We ran r²SCAN on monoclinic PdTeSe2 (P2/c, No. 13) and found that its energy width ΔE of the hyperbolic window is 0.00 eV and its ⟨ε_2^inter⟩ (800–2500 nm) is 40.
We ran r²SCAN on tetragonal Sr2IrPt3Sn4 (P-4m2, No. 115) and found that its energy width ΔE of the hyperbolic window is 0.00 eV and its ⟨ε_2^inter⟩ (800–2500 nm) is 36.
We ran r²SCAN on hexagonal Ni6Ge2Sb (P-62m, No. 189) and found that its energy width ΔE of the hyperbolic window is 0.00 eV and its ⟨ε_2^inter⟩ (800–2500 nm) is 34.
When rhombohedral Mg4RhPd2Au (R-3m, No. 166) is calculated with r²SCAN, the energy width ΔE of the hyperbolic window is 0.00 eV and the ⟨ε_2^inter⟩ (800–2500 nm) is 20.
When monoclinic AgIn (C2/m, No. 12) is calculated with r²SCAN, the energy width ΔE of the hyperbolic window is 0.00 eV and the ⟨ε_2^inter⟩ (800–2500 nm) is 38.
We ran r²SCAN on orthorhombic Mg2Cu4Al3 (Cmce, No. 64) and found that its energy width ΔE of the hyperbolic window is 0.00 eV and its ⟨ε_2^inter⟩ (800–2500 nm) is 47.
When orthorhombic Ti2NbMo (Cmcm, No. 63) is calculated with r²SCAN, the energy width ΔE of the hyperbolic window is 0.00 eV and the ⟨ε_2^inter⟩ (800–2500 nm) is 53.
When orthorhombic Ca2Rh5Ga4 (Fmmm, No. 69) is calculated with r²SCAN, the energy width ΔE of the hyperbolic window is 0.00 eV and the ⟨ε_2^inter⟩ (800–2500 nm) is 44.
We ran r²SCAN on triclinic AgGa6Sn (P-1, No. 2) and found that its energy width ΔE of the hyperbolic window is 0.00 eV and its ⟨ε_2^inter⟩ (800–2500 nm) is 63.
We ran r²SCAN on monoclinic BaIr2Sb2 (P21/m, No. 11) and found that its energy width ΔE of the hyperbolic window is 0.00 eV and its ⟨ε_2^inter⟩ (800–2500 nm) is 34.
We ran r²SCAN on MgIn2GaSn2 (Ibam) and found that its energy width ΔE of the hyperbolic window is 0.00 eV and its ⟨ε_2^inter⟩ (800–2500 nm) is 81.
When orthorhombic SrNi5Sb2 (Immm, No. 71) is calculated with r²SCAN, the energy width ΔE of the hyperbolic window is 0.00 eV and the ⟨ε_2^inter⟩ (800–2500 nm) is 39.
We ran r²SCAN on tetragonal Sr2Rh3CuZn4 (P-4m2, No. 115) and found that its energy width ΔE of the hyperbolic window is 0.00 eV and its ⟨ε_2^inter⟩ (800–2500 nm) is 38.
When rhombohedral VMo4 (R-3m, No. 166) is calculated with r²SCAN, the energy width ΔE of the hyperbolic window is 0.00 eV and the ⟨ε_2^inter⟩ (800–2500 nm) is 35.
When tetragonal Ba2PdPt4Ge3 (P-4m2, No. 115) is calculated with r²SCAN, the energy width ΔE of the hyperbolic window is 0.00 eV and the ⟨ε_2^inter⟩ (800–2500 nm) is 32.
When monoclinic MgNiSn3 (C2/m, No. 12) is calculated with r²SCAN, the energy width ΔE of the hyperbolic window is 0.00 eV and the ⟨ε_2^inter⟩ (800–2500 nm) is 63.